When Sn₂BiAgS₄ in #10 is calculated with r2SCAN, the bulk modulus B is 64 GPa. When PbS in Pm-3m is calculated with r2SCAN, the bulk modulus B is 62 GPa. Measurements on PbS (Fm-3m) find a bulk modulus of 52.8 GPa.